DFT results

When Bi on Hf's site in HfO2 in Pca21 is calculated with HSE06 (remark: spin-orbit coupling matters here, and is left out; the host's gap may be too narrow; this method missed its lab check), the transition level (-1/+1) above Ev is 2.04 eV and the transition level (-1/+1) below Ec is 4.03 eV.
When the point defect Fe_Ga in α-gallia is calculated with r2SCAN with HSE06 band edges (remark: less sure for a partly filled d or f shell; the host's gap may be too narrow; this method missed its lab check), the acceptor level (-1/0) above Ev is 4.19 eV and the acceptor level (-1/0) below Ec is 0.45 eV. In experiments on Ga2O3 (β, C2/m), the defect level below the conduction band is 860 meV (for Fe, deep acceptor, temperature-dependent Hall effect) and the defect level below the conduction band is 0.8 eV (for Fe, deep acceptor, mainly on octahedral Ga(II) site).
We ran DD-r2SCAN on the point defect W_i in zincblende Si0.5Ge0.5 (chemically ordered alloy, most stable configuration at every charge state) (remark: not checked against measurements) and found that its donor level (0/+1) above Ev is 0.26 eV, its pressure coefficient of the energy separation from the VBM up to the (+1/0) level is -15 meV/GPa and its ∂(E_CBM − ε(+1/0))/∂P is -2 meV/GPa.
When the point defect Gd_C in cubic diamond (carbon) is calculated with G₀W₀@r2SCAN + r2SCAN relaxation energies (remark: not converged with the cell's size; an unsure finite-size correction; the host's gap may be too narrow; not checked against measurements; 4f levels left out), the double donor level (+1/+2) above Ev is 0.68 eV.
When the point defect Mg_Si in alpha-trisilicon tetranitride in P31c (6c Wyckoff site, 4 N neighbors, mean distance 1.73 Å) is calculated with r2SCAN with HSE06 band edges + a polaron self-interaction correction (remark: the host's gap may be too narrow), the double acceptor level (-2/-1) above Ev is 1.90 eV and the double acceptor level (-2/-1) below Ec is 4.23 eV.
When Ru on Mo's site in 3R-MoS2 in R3m is calculated with HSE06 (remark: less sure for a partly filled d or f shell), the donor level (0/+1) above Ev is 0.32 eV and the donor level (0/+1) below Ec is 1.02 eV.
When the point defect Ni_Si in 4H-carborundum (at the 2b Wyckoff position with 4 C nearest neighbours, average distance 1.89 Å) is calculated with G₀W₀@r2SCAN + r2SCAN relaxation energies (remark: less sure for a partly filled d or f shell; the host's gap may be too narrow; not converged with the cell's size; not checked against measurements), the double donor level (+1/+2) above Ev is 0.32 eV.
We ran HSE06 on Ni adatom on free-standing phosphorene (remark: such values missed their lab check) and found that its donor level (0/+1) above Ev is 0.31 eV, its donor level (0/+1) below Ec is 1.29 eV and its defect level ε(+1/0) with respect to the vacuum level is -5.15 eV.
When the V_Si-As_Si associate in diamond cubic elemental silicon in Fd-3m (total magnetization (μB): 0 for q = +1, 1 for q = 0) is calculated with HISS (remark: this method missed its lab check), the donor level (0/+1) above Ev is 0.31 eV and the donor level (0/+1) below Ec is 1.11 eV.
We ran DD-r2SCAN on the F_i-Li_Zn associate in InGaZnO4 (indium gallium zinc oxide) in P2/m (ordered cation distribution, stable (not metastable) configuration for each charge state) (remark: the pair may not be bound; not checked against measurements) and found that its double acceptor level (-2/-1) above Ev is 2.10 eV, its pressure coefficient of the energy separation from the VBM up to the (-1/-2) level is -11 meV/GPa and its ∂(E_CBM − ε(-1/-2))/∂P is 34 meV/GPa.
We ran DD-RSH-CAM on the point defect Re_Zr in ferroelectric orthorhombic zirconium oxide (remark: spin-orbit coupling matters here, and is left out; less sure for a partly filled d or f shell) and found that its transition level (+1/+3) above Ev is 2.45 eV, its transition level (+1/+3) below Ec is 4.02 eV, its donor level (0/+1) above Ev is 3.25 eV, its donor level (0/+1) below Ec is 3.22 eV, its acceptor level (-1/0) above Ev is 5.06 eV and its acceptor level (-1/0) below Ec is 1.40 eV.
We ran dielectric-dependent range-separated hybrid r2SCAN on Cl on S's site beside Cl on S's site in the same plane in free-standing monolayer 2H-WS2 (remark: such values missed their lab check) and found that its acceptor level (-1/0) above Ev is 2.51 eV, its acceptor level (-1/0) below Ec is 0.41 eV and its defect level ε(0/-1) with respect to the vacuum level is -3.92 eV.